diamond cubic silicon in Fd-3m, cubic, defect pair of a substitutional Au impurity and a vanadium interstitial defect, charge +2, spin 1, about C2v symmetry, nucleus: Si with 3 Si at 2.35 to 2.39 Å, 1 V at 2.45 Å and 1 Au at 2.48 Å, 2.45 Å from the atom with the most spin, mean of 2 alike
functional: HSE06 hybrid DFT
∫(ρ↑ − ρ↓) dV over the atom's Voronoi cell: -0.122 electrons
s-projected spin magnetization within the atom's PAW sphere: -0.011 electrons
atomic p spin population ρ_p (PAW sphere): -0.067 electrons
atomic d spin population ρ_d (PAW sphere): 0.008 electrons

reaction Ru(CH₂C(CH)CH₂)* → Ru* + CH₂C(CH)CH₂* on Al/Ru-terminated RuAl(110)
functional: r2SCAN+rVV10//rev-vdW-DF2
remark: this method puts whole depositions too far uphill; the slab's lower magnetic state isn't used
energy change of the surface reaction, each species adsorbed on its own: 0.56 eV

aqueous-phase reaction Si(GeH₃)₃-OH + OH⁻ breaking the Si-O bond (cluster model of SiGe), 3 further explicit waters, etchant at 1 mol/L, associative path
functional: PBE0-D3(BJ)/SMD//B3LYP-D4
remark: this method missed its lab check; the change with temperature is unreliable
log10(k_Eyring/s⁻¹) per bond at 80 °C with 1 mol/L etchant: 3.4

HZO (HfZrO₄) in Pc, monoclinic, Sc–Y defect pair (Sc_Hf–Y_Zr), an ordered alloy, in its lowest form at each charge
functional: r2SCAN meta-GGA
remark: the pair may not be bound; not checked against measurements
lowest eigenvalue of the elastic dipole tensor in charge state -2, with the Fermi level at the VBM (positive for lattice expansion): 5.1 eV
second-largest principal value of the elastic dipole tensor P_ij at q = -2 with the Fermi level at the valence band edge (positive sign for expansion): 12.2 eV
largest principal value of the elastic dipole tensor in charge state -2 with the Fermi level at the VBM (positive for lattice expansion): 15.4 eV

bare Pt(111), ordered monolayer of the phosphonic acid C12H24F3O3P (R-PO(OH)2 → RPO3H* + ½ H2, R = 12,12,12-trifluorododecyl)
functional: BEEF-vdW on rev-vdW-DF2 geometries
remark: not checked against measurements; a small difference, which magnifies errors; at one density or more, includes a rearrangement of the surface
ΔE_rxn per additional molecule for a coverage change from 4.28 to 5.00 nm⁻² (exothermic if negative): 1.2 eV

the reaction SiBrI2* → SiBrI* + I* on Mo/Si-terminated tetragonal MoSi2(110)
functional: r2SCAN+rVV10//rev-vdW-DF2
remark: the same calculation in rev-vdW-DF2 missed its lab check; further bonds break past the saddle
forward activation barrier from the adsorbed reactant: 0.14 eV

tetragonal (P42/nmc) ZrO2 with Eu on 12.5% of the cation sites and compensating vacancies on 3.12% of the O sites, stress-free, one quasi-random Zr28Eu4O62 cell
functional: r2SCAN+rVV10
remark: not checked against measurements; the cell is held, and may deform if free
ε_∞ (mean): 4.97

Zr(NMe2)4 adsorbed on bare hexagonal La2O3(0001), coverage 0.83 per nm², intact
functional: r2SCAN+rVV10
shortest interfacial N-La bond, adsorbate N to substrate La: 2.74 angstrom
shortest interfacial Zr-O bond, adsorbate Zr to substrate O: 2.13 angstrom
largest Zr-N bond length change, adsorbed minus free molecule: 0.105 angstrom
largest C-N bond length change, adsorbed minus free molecule: 0.019 angstrom